DFT results

orthorhombic SrCa2Te3 (001) (#71), 13.6 Å film by r²SCAN+D3(BJ) => computed electronic band gap 1.66 eV
tetragonal Ca5Se4Te (001) (#87), 9.0 Å film by HSE06 => computed E_g (direct) 3.056 eV
La3In2 (Immm) by PBEsol => mean atomic volume 30.5 Å³ per atom
Sr4BiBr5 (C2/m), neutral Br vacancy (site 3 of 3), 30-atom cell by PBEsol => net spin magnetization integrated over the cell 1 Bohr magnetons, maximum atom-resolved spin moment 0.055 Bohr magnetons
PtCu3 (Pm-3m), Ca substituting for Pt, 1 in 8 by r2SCAN => electronic density of states near the Fermi level (within about 0.4 eV) 0.339 states/eV per atom
rhombohedral V2Mn3CoSi2 (#160), neutral v(V) center (next to 1 Co and 7 Mn), 32-atom cell, from the pure elements by r2SCAN (remark: doubtful) => formation energy 2.57 eV
monoclinic ZrTiS4 (#10), two-dimensional (2D) nanosheet, 1 layer by BEEF-vdW => EA 5.95 eV
NaPoSe2 (I41/amd) by PBEsol => incompressibility 42 GPa
Ti4RhAg (P4/mmm), (110) surface, 4.2 Å film by r²SCAN+rVV10 => γ_surf 2.26 J/m^2
cubic Cu3AsS4 (#215) by HSE12s => electronic density of states near the Fermi level (within about 0.4 eV) 0.079 states/eV per atom
rhombohedral Co3Ni2 (10-11) (#166), 4.2 Å film by LDA => E_vac − E_F 4.82 eV
AuGeP2 (I-42d), (110) surface, 9.8 Å film by optB88-vdW (remark: doubtful: it includes the strain energy of another functional's geometry) => γ_surf 0.72 J/m^2